Sr8Ge3N4 [Cc] by r2SCAN+rVV10 -> computed band gap 0.67 eV
Li2AgRhCl6 [R3] by DFT-HSE06 -> computed band gap 2.96 eV
Sr3Fe2RuO9 [P-3m1] by DFT-HSE06 -> computed band gap 0.00 eV
CaY2S3 [Immm] by DFT-HSE06 -> computed band gap 0.00 eV
C20H18CdN8O10 [P-1] by DFT-HSE06 -> computed band gap 2.46 eV
BaAl2Ge2O8 [P21/c] by DFT-HSE06 -> computed band gap 5.95 eV
Li3Ce2PaSe6 [C2/m] by DFT-HSE06 -> computed band gap 0.00 eV
Co2TiGe [P63/mmc] by DFT-r2SCAN -> computed band gap 0.00 eV
C3H20Cl2N2O5Pt [P-1] by DFT-HSE06 -> computed band gap 3.75 eV
Ca3SbN [P63/mmc] by DFT-HSE06 -> computed band gap 1.25 eV
MgPd14As [Amm2] by DFT-r2SCAN -> computed band gap 0.00 eV
Tl2HgPaBr6 [P1] by DFT-HSE06 -> computed band gap 3.02 eV